DFT results

Within r²SCAN, the point defect V_Ir^× in WTiIr2O8 (Immm, no. 71) (24 atoms per supercell, pure elements as reference) is found to have a formation enthalpy of 1.2 eV. Within PBEsol, the point defect V_Si^× (site 2 of 2) in SnSi3O8 (Cmmm, no. 65) (24 atoms per supercell, pure elements as reference) (remark: doubtful: the cell isn't fully relaxed) is found to have a formation enthalpy of 13.5 eV. Within PBEsol, the point defect V_Ti^× (site 2 of 2) in HfTi2GeO8 (Cmm2, no. 35) (24 atoms per supercell, pure elements as reference) (remark: doubtful) is found to have a formation enthalpy of 15.1 eV. Within MS2, the point defect V_Ge^× in HfGeO4 (Cmmm, no. 65) (24 atoms per supercell, pure elements as reference) (remark: doubtful: it includes the strain energy of another functional's geometry) is found to have a formation enthalpy of 10.0 eV. The point defect V_Cd^× (next to 2 Se and 2 Te) in Cd8SSeTe6 (Pmm2, no. 25) (32 atoms per supercell, pure elements as reference) was studied in PBE (remark: doubtful), where its formation enthalpy equals 2.7 eV. The point defect V_S^× in a sheet of NbS2 (36-atom simulation cell, Nb-rich chemical potentials) was studied in revPBE (remark: doubtful: it includes the strain energy of another functional's geometry), where its formation enthalpy equals 0.1 eV. Within RPBE, the point defect V_O^× (3-fold site) in HfZr2TiO8 (I-4, no. 82) (24 atoms per supercell, pure elements as reference) (remark: doubtful: it includes the strain energy of another functional's geometry) is found to have a formation enthalpy of 5.3 eV. Within PET-OMat-S (machine-learned potential), the point defect V_Zn^× in defect chalcopyrite ZnAl2Se4 (35 atoms per supercell, pure elements as reference) is found to have a formation enthalpy of 3.2 eV. Within rVV10, the point defect V_Sb^× (site 1 of 2) in Bi2Sb2STe5 (Cm, no. 8) (30 atoms per supercell, pure elements as reference) is found to have a formation enthalpy of 2.2 eV. Within PET-OMAD-S (machine-learned potential), the point defect Zn_Hg^× in HgZnS2 (P3m1, no. 156) (36 atoms per supercell, pure elements as reference) is found to have a formation enthalpy of -1.4 eV. Within MACE-MPA-0 (machine-learned potential), the point defect V_Si^× in ZrCuSiAs (P4/nmm, no. 129) (32 atoms per supercell, pure elements as reference) is found to have a formation enthalpy of 2.2 eV. Within PBE, the point defect V_As^× (site 1 of 4) in Al3As2Sb (P3m1, no. 156) (36 atoms per supercell, pure elements as reference) is found to have a formation enthalpy of 4.0 eV. The point defect V_Si^× in AlNbCSi (R3m, no. 160) (28 atoms per supercell, pure elements as reference) was studied in PET-OMAD-S (machine-learned potential), where its formation enthalpy equals 1.8 eV. Within PBEsol, a neutral Na vacancy (next to 1 Bi, 7 Na and 3 Sb) in Na6SbBi (P-6m2) (24-atom cell, from the pure elements) is found to have a formation enthalpy of 1.3 eV. Within LAK, the point defect V_Ge^× (site 3 of 3) in Nb2Mo2Ge3Si5 (Amm2, no. 38) (36 atoms per supercell, pure elements as reference) (remark: doubtful: it includes the strain energy of another functional's geometry) is found to have a formation enthalpy of 2.3 eV. The point defect V_Te^× (site 2 of 4) in WMo3Te8 (Pmm2, no. 25) (24 atoms per supercell, pure elements as reference) was studied in r²SCAN (remark: doubtful: it includes the strain energy of another functional's geometry), where its formation enthalpy equals 2.8 eV. Within rev-vdW-DF2, a neutral As vacancy in Ge2As2Te5 (P-3m1) (36-atom cell, from the pure elements) (remark: doubtful) is found to have a formation enthalpy of 0.5 eV. Within PBE+D4, the point defect V_Hg^× in Hg3Li (P6_3/mmc, no. 194) (24-atom simulation cell, Li-rich chemical potentials) (remark: doubtful: it includes the strain energy of another functional's geometry) is found to have a formation enthalpy of 0.5 eV. Within r²SCAN, a neutral In-on-Al antisite in Al3In (R-3m) (under -1.5% of biaxial strain in the (111) plane, 36-atom cell, In-rich) (remark: doubtful: it includes the strain energy of another functional's geometry) is found to have a formation enthalpy of 0.4 eV. The point defect V_Sn^× in a sheet of ZrSnTe4 (36 atoms per supercell, pure elements as reference) was studied in PBEsol (remark: doubtful: it includes the strain energy of another functional's geometry), where its formation enthalpy equals 1.9 eV. Within rSCAN, the point defect V_As^× (next to 4 Al) in GaAl2As3 (P3m1, no. 156) (24 atoms per supercell, pure elements as reference) (remark: doubtful: it includes the strain energy of another functional's geometry) is found to have a formation enthalpy of 4.3 eV. Within LDA, the point defect Mo_S^× in MoSSe (P-6m2, no. 187) ((0001) biaxial strain ε = +2%, 24-atom cell, relative to the pure elements) (remark: doubtful: it includes the strain energy of another functional's geometry) is found to have a formation enthalpy of 5.8 eV. A neutral In vacancy (site 2 of 2) in InAl2N3 (Cm) (36-atom cell, from the pure elements) was studied in PBE (remark: doubtful), where its formation enthalpy equals 5.7 eV. A neutral Ga-on-Cu antisite in 2H-CuGaO2 (P63/mmc) (32-atom cell, from the pure elements) was studied in PBEsol, where its formation enthalpy equals 0.2 eV.